First-principles data

Formula	Symmetry	System	Functional	Remark	Result
SbScSeTe2	No. 160	-	LDA	-	lowest zone-centre optic mode frequency (negative when imaginary) 46.78 cm⁻¹
GeSe	-	free-standing 2D crystal	LDA	-	lowest zone-centre optic mode frequency (negative when imaginary) 76.45 cm⁻¹
tetrataenite (NiFe)	-	-0.8% uniaxial strain parallel to [001]	EAM (force field)	-	lowest zone-centre optic mode frequency (negative when imaginary) 204.0 cm⁻¹
titanium sulfide TiS	No. 194	-	LDA	-	lowest zone-centre optic mode frequency (negative when imaginary) 263.5 cm⁻¹
magnesium cadmium zinc oxide MgCd3Zn4O8	No. 156	-	MACE-MPA-0 (machine-learned potential)	-	lowest zone-centre optic mode frequency (negative when imaginary) 26.62 cm⁻¹
LaH2F	P6/mmm	-	SevenNet-l3i5+D3(BJ) (machine-learned potential)	-	lowest zone-centre optic mode frequency (negative when imaginary) -26.74 cm⁻¹
Ti3SiSe8	No. 12	-	SevenNet-0 (machine-learned potential)	-	lowest zone-centre optic mode frequency (negative when imaginary) -104.9 cm⁻¹
wurtzite Si0.5Ge0.5	No. 186	-2.25% uniaxial strain parallel to [1-100]	LDA	-	lowest zone-centre optic mode frequency (negative when imaginary) 71.00 cm⁻¹
Ru2CoNi intermetallic	No. 123	-	PET-OMat-S (machine-learned potential)	-	lowest zone-centre optic mode frequency (negative when imaginary) 152.3 cm⁻¹
lanthanum bismuth titanium oxide La2BiTiO6	No. 225	-	PET-OMat-S (machine-learned potential)	-	lowest zone-centre optic mode frequency (negative when imaginary) -232.5 cm⁻¹
Ta2NbPO10	No. 6	-	PET-OMat-S (machine-learned potential)	-	lowest zone-centre optic mode frequency (negative when imaginary) -501.6 cm⁻¹
hcp Co	-	-	SevenNet-0 (machine-learned potential)	-	lowest zone-centre optic mode frequency (negative when imaginary) 134.3 cm⁻¹
MnIrPt4Al2 intermetallic	No. 166	-	PET-OMat-S (machine-learned potential)	-	lowest zone-centre optic mode frequency (negative when imaginary) 46.70 cm⁻¹
GeTiO3	No. 148	-	rev-vdW-DF2	-	lowest zone-centre optic mode frequency (negative when imaginary) 105.4 cm⁻¹
alumotantite (AlTaO4)	-	-	PBEsol	-	lowest zone-centre optic mode frequency (negative when imaginary) 87.16 cm⁻¹
sodium lanthanum titanium oxide NaLaTi2O6	No. 123	-	MACE-MPA-0 (machine-learned potential)	-	lowest zone-centre optic mode frequency (negative when imaginary) -40.25 cm⁻¹
Ca2Ti2MnO8	C2/m	+2% biaxial strain in the (001) plane	PBEsol	-	lowest zone-centre optic mode frequency (negative when imaginary) 64.14 cm⁻¹
Fe2PtPd9 intermetallic	No. 123	-	MACE-MPA-0 (machine-learned potential)	-	lowest zone-centre optic mode frequency (negative when imaginary) 71.37 cm⁻¹
Co3NiTi2	Amm2	-	SevenNet-l3i5 (machine-learned potential)	doubtful: it relaxed to a cell whose proportions differ from the given one's by over 8%	lowest zone-centre optic mode frequency (negative when imaginary) 93.50 cm⁻¹
ordered CaBr0.5I1.5	No. 156	-	BLYP+D3	-	lowest zone-centre optic mode frequency (negative when imaginary) 27.16 cm⁻¹
MgZnSe2	P63mc	-	PET-OMat-S+D3(BJ) (machine-learned potential)	-	lowest zone-centre optic mode frequency (negative when imaginary) 32.02 cm⁻¹
tantalum germanide TaGe2	No. 139	same cell size and shape as MoGe2	PBEsol	doubtful: differences from other cells or methods may come from unequal k-meshes, smearings or other settings	lowest zone-centre optic mode frequency (negative when imaginary) 195.6 cm⁻¹
Li2GeS3	No. 36	-	MACE-MPA-0+D3(BJ) (machine-learned potential)	-	lowest zone-centre optic mode frequency (negative when imaginary) 68.03 cm⁻¹
aluminum copper indium oxide AlCu2InO4	No. 164	ε_biax = -2.4% in the (0001) plane, all other strains zero	PBEsol	-	lowest zone-centre optic mode frequency (negative when imaginary) 42.08 cm⁻¹
TiSi2	Immm	-	PBE	-	lowest zone-centre optic mode frequency (negative when imaginary) 200.8 cm⁻¹
Be3ZnS3Se	No. 160	-	PBEsol	-	lowest zone-centre optic mode frequency (negative when imaginary) 67.11 cm⁻¹; relative permittivity ε_r (electronic contribution, averaged over directions) 5.841; isotropically averaged refractive index n(λ → ∞) 2.417; n_e − n_o 0.022
Ga7InAs8	Pm	-	MACE-MPA-0 (machine-learned potential)	-	lowest zone-centre optic mode frequency (negative when imaginary) 50.98 cm⁻¹
2H-LiNbS2	-	-3.6% uniaxial strain parallel to [11-20]	vdW-DF	-	lowest zone-centre optic mode frequency (negative when imaginary) 57.61 cm⁻¹
scandium indium aluminum nitride Sc2In2AlN5	No. 160	-	PET-OMat-S+D3(BJ) (machine-learned potential)	-	lowest zone-centre optic mode frequency (negative when imaginary) 92.19 cm⁻¹
calcium strontium tin oxide CaSrSn2O6	No. 123	at a pressure of 8 GPa	PET-OMAD-S (machine-learned potential)	-	lowest zone-centre optic mode frequency (negative when imaginary) -220.3 cm⁻¹
strontium bismuth titanium oxide SrBi2TiO6	No. 155	-	SevenNet-l3i5 (machine-learned potential)	-	lowest zone-centre optic mode frequency (negative when imaginary) -261.0 cm⁻¹
hafnium niobium oxide HfNbO4	No. 4	-	MACE-MPA-0 (machine-learned potential)	-	lowest zone-centre optic mode frequency (negative when imaginary) 103.1 cm⁻¹